Simulation summary

* CS₂ [Cmce, No. 64], at a pressure of 0.5 GPa: r²SCAN+rVV10 calculated smallest valence-to-conduction band gap at the same k-point 3.011 eV
* C₂H₆Br₅SeTa [Cmc2₁, No. 36], +0.8% (100) biaxial strain: r²SCAN+rVV10 directionally averaged hole effective mass (harmonic mean) 2.544 mₑ, E(ε) − E(0) 0.159 meV per atom, average in-plane stress (σxx + σyy)/2 (tensile > 0) 0.166 GPa
* Fe6CN2 [P-31m], at 15 GPa: PBEsol lattice parameter a 4.559 angstrom, lattice parameter c 4.286 angstrom, crystal density 8.072 g/cm³, mean NN distance 1.862 angstrom, minimum first-shell distance around N 1.861 angstrom, distance from nitrogen to the furthest atom in its first coordination sphere 1.861 angstrom
* Rh₂YMgSi₂ [P3̄m1, No. 164]: r2SCAN atomic volume 17 A^3/atom
* Ga₂Zn₂YCa [P3̄m1, No. 164], +2% equibiaxial strain in (0001), other strain components zero: r2SCAN DOS within ~0.2 eV of EF 0.368 states/eV per atom, E(ε) − E(0) 8.219 meV per atom, average in-plane stress (σxx + σyy)/2 (tensile > 0) 3.141 GPa
* Al2GaTe3 [C2/m]: revM06 calculated smallest valence-to-conduction band gap at the same k-point 3.436 eV
* Sc₆SiC₂I₆ [C2/m, No. 12]: r²SCAN+D3(BJ) ΔHf -1.3 eV per atom
* SnTiSe₂Te₂ [P2/m, No. 10]: r²SCAN+D3(BJ) lowest ω_opt(Γ) (< 0 if imaginary) 39.33 cm-1